amorphous In-Ga-Zn-O (In:Ga:Zn = 3:1:1), In atom (neighbours O at 2.09, 2.11, 2.15 and 2.21 Å; nearest metal In at 3.15 Å; 2.01 Å from the defect) with the most spin in its sphere at an O vacancy holding one H (charge 0; as H on metal; the missing O was bonded to 2 In, 1 Ga and 1 Zn; nearest metals In at 2.0 Å, In at 2.1 Å, In at 2.5 Å, Zn at 2.6 Å and Ga at 3.2 Å); LAK on r2SCAN geometries (remark: not checked against measurements; a learned potential made the glass; the isotropic part lacks core polarization; this form is never the stable one in HSE06); isotropic ¹¹⁵In HFCC: 2417 MHz; smallest-magnitude eigenvalue of the In-115 hyperfine matrix: 2341 MHz; ¹¹⁵In A-tensor principal value (middle by absolute value): 2345 MHz; largest-magnitude principal value of the ¹¹⁵In hyperfine tensor: 2566 MHz
amorphous In-Ga-Zn-O (In:Ga:Zn = 2:1:2), In atom (neighbours O at 2.04, 2.12, 2.13, 2.20 and 2.31 Å; nearest metal Zn at 3.18 Å; 4.33 Å from the defect) at interstitial H (charge 0; as H on metal; nearest metals Zn at 1.7 Å, Zn at 2.0 Å, In at 3.1 Å, Ga at 3.1 Å and Zn at 3.3 Å); HSE06 on r2SCAN geometries (remark: a learned potential made the glass; the structure isn't a minimum in HSE06; this method's Ga and In couplings were 30 to 70% too small in two measured radicals; the isotropic part lacks core polarization; this form is never the stable one in HSE06); isotropic ¹¹⁵In HFCC: -62.3 MHz; smallest-magnitude eigenvalue of the In-115 hyperfine matrix: -58.6 MHz; ¹¹⁵In A-tensor principal value (middle by absolute value): -63.8 MHz; largest-magnitude principal value of the ¹¹⁵In hyperfine tensor: -64.4 MHz
amorphous InGaZnO4 with a low mass density of 4.75 g cm⁻³, In atom (neighbours O at 2.03, 2.07, 2.12, 2.19 and 2.27 Å; nearest metal Zn at 2.98 Å; 4.43 Å from the defect) at interstitial H (charge 0; as H on metal; nearest metals Zn at 1.6 Å, Ga at 3.5 Å, Ga at 4.1 Å, Ga at 4.2 Å and In at 4.4 Å); HSE06 on r2SCAN geometries (remark: a learned potential made the glass; this method's Ga and In couplings were 30 to 70% too small in two measured radicals; the isotropic part lacks core polarization; this form is never the stable one in HSE06); isotropic ¹¹⁵In HFCC: -57.1 MHz; smallest-magnitude eigenvalue of the In-115 hyperfine matrix: -52.7 MHz; ¹¹⁵In A-tensor principal value (middle by absolute value): -59.0 MHz; largest-magnitude principal value of the ¹¹⁵In hyperfine tensor: -59.6 MHz
amorphous In-Ga-Zn-O (In:Ga:Zn = 1:1:2), In atom (neighbours O at 2.04, 2.12, 2.20 and 2.27 Å; nearest metal Zn at 2.99 Å; 2.3 Å from the defect) with the most spin in its sphere at an O vacancy (charge +1; the missing O was bonded to 1 In and 2 Zn; nearest metals Zn at 2.0 Å, Zn at 2.3 Å, In at 2.3 Å, Ga at 3.3 Å and Ga at 3.5 Å); LAK on r2SCAN geometries (remark: not checked against measurements; a learned potential made the glass; it may ionize in a larger cell; the isotropic part lacks core polarization; this form is never the stable one in HSE06); isotropic ¹¹⁵In HFCC: 2273 MHz; smallest-magnitude eigenvalue of the In-115 hyperfine matrix: 2229 MHz; ¹¹⁵In A-tensor principal value (middle by absolute value): 2232 MHz; largest-magnitude principal value of the ¹¹⁵In hyperfine tensor: 2358 MHz
amorphous In-Ga-Zn-O (In:Ga:Zn = 5:1:6), In atom (neighbours O at 2.13, 2.15, 2.16, 2.23, 2.30 and 2.35 Å; nearest metal Zn at 3.01 Å; 4.98 Å from the defect) at an O vacancy (charge +1; the missing O was bonded to 2 In and 2 Zn; nearest metals In at 1.7 Å, In at 2.1 Å, Zn at 2.4 Å, Zn at 2.7 Å and Zn at 2.9 Å); DFT-r2SCAN (remark: not checked against measurements; a learned potential made the glass; it may ionize in a larger cell; this method's Ga and In couplings were 30 to 70% too small in two measured radicals; the isotropic part lacks core polarization; this form is never the stable one in HSE06); isotropic ¹¹⁵In HFCC: 71.1 MHz; smallest-magnitude eigenvalue of the In-115 hyperfine matrix: 69.1 MHz; ¹¹⁵In A-tensor principal value (middle by absolute value): 69.3 MHz; largest-magnitude principal value of the ¹¹⁵In hyperfine tensor: 74.9 MHz
amorphous InGaO_x (In/Ga = 3/1), In atom (neighbours O at 2.04, 2.06, 2.12, 2.19 and 2.32 Å; nearest metal In at 3.26 Å; 6.12 Å from the defect) at an O vacancy holding one H (charge 0; as H on metal; the missing O was bonded to 2 In and 2 Ga; nearest metals Ga at 2.0 Å, In at 2.3 Å, Ga at 2.4 Å, In at 2.4 Å and Ga at 3.4 Å); LAK on r2SCAN geometries (remark: not checked against measurements; a learned potential made the glass; it may ionize in a larger cell; the isotropic part lacks core polarization; this form is never the stable one in HSE06); isotropic ¹¹⁵In HFCC: 101 MHz; smallest-magnitude eigenvalue of the In-115 hyperfine matrix: 97.0 MHz; ¹¹⁵In A-tensor principal value (middle by absolute value): 98.0 MHz; largest-magnitude principal value of the ¹¹⁵In hyperfine tensor: 107 MHz
amorphous In-Ga-Zn-O (In:Ga:Zn = 2:3:1), In atom (neighbours O at 2.09, 2.13, 2.14, 2.15 and 2.30 Å; nearest metal Ga at 3.18 Å; 4.09 Å from the defect) at an O vacancy (charge +1; the missing O was bonded to 1 In and 2 Ga; nearest metals Ga at 1.7 Å, In at 2.1 Å, Ga at 2.6 Å, Ga at 2.6 Å and Ga at 3.4 Å); LAK on r2SCAN geometries (remark: not checked against measurements; a learned potential made the glass; the isotropic part lacks core polarization; this form is never the stable one in HSE06); isotropic ¹¹⁵In HFCC: 24.1 MHz; smallest-magnitude eigenvalue of the In-115 hyperfine matrix: 23.6 MHz; ¹¹⁵In A-tensor principal value (middle by absolute value): 23.8 MHz; largest-magnitude principal value of the ¹¹⁵In hyperfine tensor: 24.8 MHz
amorphous In-Ga-Zn-O (In:Ga:Zn = 5:1:3), In atom (neighbours O at 2.11, 2.11, 2.12, 2.14 and 2.15 Å; nearest metal Ga at 3.05 Å; 4.4 Å from the defect) at an O vacancy (charge +1; the missing O was bonded to 3 In and 1 Zn; nearest metals Zn at 1.8 Å, In at 2.1 Å, In at 2.2 Å, In at 2.8 Å and Zn at 3.0 Å); HSE06 on r2SCAN geometries (remark: not checked against measurements; a learned potential made the glass; it may ionize in a larger cell; this method's Ga and In couplings were 30 to 70% too small in two measured radicals; the isotropic part lacks core polarization; this form is never the stable one in HSE06); isotropic ¹¹⁵In HFCC: 227 MHz; smallest-magnitude eigenvalue of the In-115 hyperfine matrix: 222 MHz; ¹¹⁵In A-tensor principal value (middle by absolute value): 222 MHz; largest-magnitude principal value of the ¹¹⁵In hyperfine tensor: 236 MHz
amorphous In-Ga-Zn-O (In:Ga:Zn = 2:1:1), In atom (neighbours O at 2.02, 2.13, 2.16, 2.18 and 2.20 Å; H at 2.09 Å; nearest metal Zn at 2.88 Å; 2.09 Å from the defect) at an O vacancy holding two H (charge +1; as two H on metals; the missing O was bonded to 1 In, 1 Ga and 1 Zn; nearest metals Zn at 1.7 Å, Ga at 2.0 Å, In at 2.3 Å, Ga at 2.8 Å and Zn at 3.6 Å); HSE06 on r2SCAN geometries (remark: a learned potential made the glass; the structure isn't a minimum in HSE06; this method's Ga and In couplings were 30 to 70% too small in two measured radicals; the isotropic part lacks core polarization; this form is never the stable one in HSE06); isotropic ¹¹⁵In HFCC: -75.3 MHz; smallest-magnitude eigenvalue of the In-115 hyperfine matrix: -57.4 MHz; ¹¹⁵In A-tensor principal value (middle by absolute value): -82.6 MHz; largest-magnitude principal value of the ¹¹⁵In hyperfine tensor: -85.7 MHz
amorphous In-Ga-Zn-O (In:Ga:Zn = 4:1:1), In atom (neighbours O at 2.06, 2.11, 2.16, 2.16 and 2.32 Å; nearest metal In at 3.08 Å; 2.2 Å from the defect) at an O vacancy (charge +1; the missing O was bonded to 3 In and 1 Zn; nearest metals In at 2.2 Å, In at 2.3 Å, Zn at 2.6 Å, In at 2.6 Å and Ga at 3.3 Å); LAK on r2SCAN geometries (remark: not checked against measurements; a learned potential made the glass; it may ionize in a larger cell; the isotropic part lacks core polarization; this form is never the stable one in HSE06); isotropic ¹¹⁵In HFCC: 645 MHz; smallest-magnitude eigenvalue of the In-115 hyperfine matrix: 618 MHz; ¹¹⁵In A-tensor principal value (middle by absolute value): 619 MHz; largest-magnitude principal value of the ¹¹⁵In hyperfine tensor: 698 MHz
amorphous In-Ga oxide (In:Ga = 1:1), In atom (neighbours O at 2.01, 2.06, 2.09, 2.27 and 2.54 Å; nearest metal Ga at 3.30 Å; 3.92 Å from the defect) at an O vacancy holding one H (charge 0; as H on metal; the missing O was bonded to 1 In and 2 Ga; nearest metals In at 1.6 Å, Ga at 2.0 Å, Ga at 2.7 Å, Ga at 3.5 Å and In at 3.7 Å); HSE06 on r2SCAN geometries (remark: not checked against measurements; a learned potential made the glass; this method's Ga and In couplings were 30 to 70% too small in two measured radicals; the isotropic part lacks core polarization; this form is never the stable one in HSE06); isotropic ¹¹⁵In HFCC: 55.1 MHz; smallest-magnitude eigenvalue of the In-115 hyperfine matrix: 53.0 MHz; ¹¹⁵In A-tensor principal value (middle by absolute value): 53.1 MHz; largest-magnitude principal value of the ¹¹⁵In hyperfine tensor: 59.2 MHz
amorphous InZnO_x (In/Zn = 1/2), In atom (neighbours O at 2.08, 2.16, 2.18, 2.21, 2.28 and 2.31 Å; nearest metal Zn at 3.04 Å; 4.99 Å from the defect) at an O vacancy (charge +1; the missing O was bonded to 4 Zn; nearest metals Zn at 1.9 Å, Zn at 1.9 Å, Zn at 2.0 Å, Zn at 2.4 Å and Zn at 3.4 Å); HSE06 on r2SCAN geometries (remark: not checked against measurements; a learned potential made the glass; it may ionize in a larger cell; this method's Ga and In couplings were 30 to 70% too small in two measured radicals; the isotropic part lacks core polarization; this form is never the stable one in HSE06); isotropic ¹¹⁵In HFCC: 69.4 MHz; smallest-magnitude eigenvalue of the In-115 hyperfine matrix: 67.9 MHz; ¹¹⁵In A-tensor principal value (middle by absolute value): 67.9 MHz; largest-magnitude principal value of the ¹¹⁵In hyperfine tensor: 72.3 MHz
amorphous In-Ga-Zn oxide (In:Ga:Zn = 4:2:3), In atom (neighbours O at 2.03, 2.08, 2.09 and 2.54 Å; nearest metal Ga at 3.05 Å; 1.94 Å from the defect) with the most spin in its sphere at an O vacancy (charge +1; the missing O was bonded to 2 In and 2 Zn; nearest metals In at 1.9 Å, Zn at 2.2 Å, In at 2.3 Å, Zn at 2.6 Å and In at 3.4 Å); LAK on r2SCAN geometries (remark: not checked against measurements; a learned potential made the glass; the isotropic part lacks core polarization; this form is never the stable one in HSE06); isotropic ¹¹⁵In HFCC: 2502 MHz; smallest-magnitude eigenvalue of the In-115 hyperfine matrix: 2417 MHz; ¹¹⁵In A-tensor principal value (middle by absolute value): 2422 MHz; largest-magnitude principal value of the ¹¹⁵In hyperfine tensor: 2666 MHz
amorphous In-Ga-Zn-O (In:Ga:Zn = 1:3:6), In atom (neighbours O at 2.03, 2.13, 2.23 and 2.26 Å; nearest metal Zn at 2.82 Å; 2.15 Å from the defect) with the most spin in its sphere at an O vacancy (charge +1; the missing O was bonded to 1 In, 1 Ga and 1 Zn; nearest metals In at 2.1 Å, Ga at 2.2 Å, Zn at 2.4 Å, Zn at 3.2 Å and Ga at 3.2 Å); DFT-r2SCAN (remark: not checked against measurements; a learned potential made the glass; it may ionize in a larger cell; this method's Ga and In couplings were 30 to 70% too small in two measured radicals; the isotropic part lacks core polarization; this form is never the stable one in HSE06); isotropic ¹¹⁵In HFCC: 4469 MHz; smallest-magnitude eigenvalue of the In-115 hyperfine matrix: 4385 MHz; ¹¹⁵In A-tensor principal value (middle by absolute value): 4387 MHz; largest-magnitude principal value of the ¹¹⁵In hyperfine tensor: 4634 MHz
amorphous In-Ga-Zn-O (In:Ga:Zn = 1:3:2), In atom (neighbours O at 2.08, 2.09, 2.10, 2.18 and 2.31 Å; nearest metal Ga at 3.04 Å; 2.56 Å from the defect) at an O vacancy (charge +1; the missing O was bonded to 1 In, 1 Ga and 1 Zn; nearest metals Zn at 1.7 Å, Ga at 1.9 Å, In at 2.6 Å, Ga at 3.0 Å and Ga at 3.0 Å); DFT-r2SCAN (remark: not checked against measurements; a learned potential made the glass; this method's Ga and In couplings were 30 to 70% too small in two measured radicals; the isotropic part lacks core polarization; this form is never the stable one in HSE06); isotropic ¹¹⁵In HFCC: 64.9 MHz; smallest-magnitude eigenvalue of the In-115 hyperfine matrix: 63.6 MHz; ¹¹⁵In A-tensor principal value (middle by absolute value): 64.0 MHz; largest-magnitude principal value of the ¹¹⁵In hyperfine tensor: 67.2 MHz
amorphous InZnO_x (In/Zn = 1/5), In atom (neighbours O at 2.04, 2.09, 2.11, 2.26 and 2.28 Å; nearest metal Zn at 3.05 Å; 4.78 Å from the defect) at an O vacancy holding two H (charge +1; as two H on metals; the missing O was bonded to 4 Zn; nearest metals Zn at 1.8 Å, Zn at 1.9 Å, Zn at 2.3 Å, Zn at 2.4 Å and Zn at 3.1 Å); HSE06 on r2SCAN geometries (remark: a learned potential made the glass; the structure isn't a minimum in HSE06; this method's Ga and In couplings were 30 to 70% too small in two measured radicals; the isotropic part lacks core polarization; this form is never the stable one in HSE06); isotropic ¹¹⁵In HFCC: -42.1 MHz; smallest-magnitude eigenvalue of the In-115 hyperfine matrix: -40.1 MHz; ¹¹⁵In A-tensor principal value (middle by absolute value): -42.8 MHz; largest-magnitude principal value of the ¹¹⁵In hyperfine tensor: -43.4 MHz
amorphous InZnO_x (In/Zn = 1/1), In atom (neighbours O at 2.13, 2.14, 2.15, 2.21, 2.23 and 2.40 Å; nearest metal Zn at 3.01 Å; 3.5 Å from the defect) at an O vacancy (charge +1; the missing O was bonded to 3 In; nearest metals In at 1.9 Å, In at 2.1 Å, In at 2.7 Å, Zn at 3.0 Å and Zn at 3.3 Å); DFT-r2SCAN (remark: not checked against measurements; a learned potential made the glass; this method's Ga and In couplings were 30 to 70% too small in two measured radicals; the isotropic part lacks core polarization; this form is never the stable one in HSE06); isotropic ¹¹⁵In HFCC: -24.4 MHz; smallest-magnitude eigenvalue of the In-115 hyperfine matrix: -24.2 MHz; ¹¹⁵In A-tensor principal value (middle by absolute value): -24.5 MHz; largest-magnitude principal value of the ¹¹⁵In hyperfine tensor: -24.6 MHz
amorphous In-Ga-Zn oxide (In:Ga:Zn = 1:1:4), In atom (neighbours O at 2.09, 2.10, 2.11, 2.16 and 2.22 Å; nearest metal Zn at 2.98 Å; 4.83 Å from the defect) at an O vacancy (charge +1; the missing O was bonded to 1 Ga and 2 Zn; nearest metals Ga at 1.8 Å, Zn at 2.0 Å, Zn at 2.3 Å, Zn at 3.1 Å and Zn at 3.1 Å); DFT-r2SCAN (remark: not checked against measurements; a learned potential made the glass; this method's Ga and In couplings were 30 to 70% too small in two measured radicals; the isotropic part lacks core polarization; this form is never the stable one in HSE06); isotropic ¹¹⁵In HFCC: 110 MHz; smallest-magnitude eigenvalue of the In-115 hyperfine matrix: 107 MHz; ¹¹⁵In A-tensor principal value (middle by absolute value): 107 MHz; largest-magnitude principal value of the ¹¹⁵In hyperfine tensor: 115 MHz
amorphous In-Ga-Zn-O (In:Ga:Zn = 1:2:1), In atom (neighbours O at 2.10, 2.11, 2.14, 2.19 and 2.21 Å; nearest metal Ga at 3.02 Å; 6.35 Å from the defect) at interstitial H (charge 0; as H on metal; nearest metals Zn at 1.7 Å, Zn at 2.6 Å, Ga at 2.9 Å, Ga at 3.2 Å and Zn at 3.3 Å); HSE06 on r2SCAN geometries (remark: a learned potential made the glass; the structure isn't a minimum in HSE06; this method's Ga and In couplings were 30 to 70% too small in two measured radicals; the isotropic part lacks core polarization; this form is never the stable one in HSE06); isotropic ¹¹⁵In HFCC: 7.4 MHz; smallest-magnitude eigenvalue of the In-115 hyperfine matrix: 6.6 MHz; ¹¹⁵In A-tensor principal value (middle by absolute value): 6.8 MHz; largest-magnitude principal value of the ¹¹⁵In hyperfine tensor: 9.0 MHz
amorphous In-Ga-Zn-O (In:Ga:Zn = 2:1:3), In atom (neighbours O at 2.09, 2.13, 2.20, 2.23, 2.25 and 2.38 Å; nearest metal Zn at 2.89 Å; 3.42 Å from the defect) at an O vacancy (charge +1; the missing O was bonded to 2 In and 2 Zn; nearest metals Zn at 2.0 Å, In at 2.1 Å, In at 2.4 Å, Zn at 2.8 Å and In at 3.4 Å); LAK on r2SCAN geometries (remark: not checked against measurements; a learned potential made the glass; it may ionize in a larger cell; the isotropic part lacks core polarization; this form is never the stable one in HSE06); isotropic ¹¹⁵In HFCC: 89.0 MHz; smallest-magnitude eigenvalue of the In-115 hyperfine matrix: 88.0 MHz; ¹¹⁵In A-tensor principal value (middle by absolute value): 88.0 MHz; largest-magnitude principal value of the ¹¹⁵In hyperfine tensor: 92.0 MHz
amorphous InZnO_x (In/Zn = 1/3), In atom (neighbours O at 2.12, 2.12, 2.16, 2.25, 2.36 and 2.41 Å; nearest metal In at 3.33 Å; 2.87 Å from the defect) at interstitial H (charge 0; as H on metal; nearest metals Zn at 1.7 Å, Zn at 1.8 Å, Zn at 2.8 Å, Zn at 2.9 Å and In at 2.9 Å); DFT-r2SCAN (remark: a learned potential made the glass; the structure isn't a minimum in HSE06; this method's Ga and In couplings were 30 to 70% too small in two measured radicals; the isotropic part lacks core polarization; this form is never the stable one in HSE06); isotropic ¹¹⁵In HFCC: -31.4 MHz; smallest-magnitude eigenvalue of the In-115 hyperfine matrix: -30.4 MHz; ¹¹⁵In A-tensor principal value (middle by absolute value): -31.3 MHz; largest-magnitude principal value of the ¹¹⁵In hyperfine tensor: -32.3 MHz
amorphous In-Ga-Zn-O (In:Ga:Zn = 10:1:1), In atom (neighbours O at 2.11, 2.11, 2.11, 2.23, 2.26 and 2.30 Å; nearest metal Ga at 3.02 Å; 5.13 Å from the defect) at an O vacancy (charge +1; the missing O was bonded to 2 In and 1 Ga; nearest metals Ga at 2.0 Å, In at 2.3 Å, In at 2.7 Å, Zn at 3.6 Å and Ga at 3.8 Å); HSE06 on r2SCAN geometries (remark: not checked against measurements; a learned potential made the glass; this method's Ga and In couplings were 30 to 70% too small in two measured radicals; the isotropic part lacks core polarization; this form is never the stable one in HSE06); isotropic ¹¹⁵In HFCC: 59.5 MHz; smallest-magnitude eigenvalue of the In-115 hyperfine matrix: 56.4 MHz; ¹¹⁵In A-tensor principal value (middle by absolute value): 56.6 MHz; largest-magnitude principal value of the ¹¹⁵In hyperfine tensor: 65.5 MHz
amorphous In-Ga oxide (In:Ga = 1:2), In atom (neighbours O at 2.08, 2.10, 2.11, 2.11 and 2.32 Å; nearest metal Ga at 3.02 Å; 2.17 Å from the defect) at an O vacancy (charge +1; the missing O was bonded to 4 In; nearest metals In at 2.2 Å, In at 2.3 Å, In at 2.3 Å, Ga at 3.3 Å and Ga at 3.6 Å); LAK on r2SCAN geometries (remark: not checked against measurements; a learned potential made the glass; it may ionize in a larger cell; the isotropic part lacks core polarization; this form is never the stable one in HSE06); isotropic ¹¹⁵In HFCC: 309 MHz; smallest-magnitude eigenvalue of the In-115 hyperfine matrix: 301 MHz; ¹¹⁵In A-tensor principal value (middle by absolute value): 304 MHz; largest-magnitude principal value of the ¹¹⁵In hyperfine tensor: 321 MHz
amorphous InGaO_x (In/Ga = 2/1), In atom (neighbours O at 2.09, 2.10, 2.12, 2.16 and 2.24 Å; nearest metal In at 3.16 Å; 5.02 Å from the defect) at an O vacancy holding one H (charge 0; as H on metal; the missing O was bonded to 2 In and 1 Ga; nearest metals In at 1.9 Å, In at 2.0 Å, Ga at 2.7 Å, In at 3.4 Å and In at 3.6 Å); DFT-r2SCAN (remark: not checked against measurements; a learned potential made the glass; it may ionize in a larger cell; this method's Ga and In couplings were 30 to 70% too small in two measured radicals; the isotropic part lacks core polarization; this form is never the stable one in HSE06); isotropic ¹¹⁵In HFCC: 128 MHz; smallest-magnitude eigenvalue of the In-115 hyperfine matrix: 124 MHz; ¹¹⁵In A-tensor principal value (middle by absolute value): 125 MHz; largest-magnitude principal value of the ¹¹⁵In hyperfine tensor: 135 MHz